Simulation summary

formula & case & functional & remark & defect-induced band shift relative to the Fermi level in cation plane 1 [eV] & defect-induced band shift relative to the Fermi level in cation plane 2 [eV] & defect-induced band shift relative to the Fermi level in cation plane 3 [eV] & defect-induced band shift relative to the Fermi level in cation plane 4 [eV] & defect-induced band shift relative to the Fermi level in cation plane 5 [eV] & defect-induced band shift relative to the Fermi level in cation plane 6 [eV] \\
\hline
a shorted capacitor of polar (Pca21) ZrO2 (001) between Ti-ended TiN(111) electrodes & 8 cation planes thick, rock-salt TiN strained to fit the film, abrupt single-domain model, polarization counted from cubic fluorite, polarized from bottom to top, with one O moved from the film's outermost layer into the electrode at the bottom interface, one per 80 Å², neutral cell, planes counted from the interface that the polarization points away from & r2SCAN+rVV10 & not checked against measurements; an electrode reconstructed; the defect may be spread over several sites & 0.06 & 0.11 & 0.07 & 0.04 & 0.04 & 0.02 \\
short-circuited Rh(111)/Hf₀.₅Zr₀.₅O₂(111)/Rh(111) capacitor with the film in the ferroelectric Pca2_1 phase & 6 cation planes thick, ordered alloy, fcc Rh strained to fit the film, abrupt single-domain model, polarization counted from cubic fluorite, polarized from bottom to top, with one O vacancy just above cation plane 4 from the bottom (by its place in the cubic fluorite), on a site that is threefold in the bulk, one per 45 Å², neutral cell, planes counted from the interface that the polarization points away from & r2SCAN+rVV10 & not checked against measurements; the defect may be spread over several sites & -0.35 & -0.33 & -0.56 & -0.56 & -0.44 & -0.12 \\